Simulation summary

crystal; system; functional; remark; ⁶⁹Ga isotropic hyperfine coupling [MHz]; ⁶⁹Ga anisotropic hyperfine parameter b (A∥ = a + 2b) [MHz]
alpha-gallium(III) nitride; Zn_Ga center, charge 0, spin 1/2, about Cs symmetry, nucleus: Ga with 4 N at 1.92 to 1.96 Å, 3.28 Å from the atom with the most spin; PBEsol on HSE06 geometries; the isotropic part lacks core polarization; -12.2; 1.68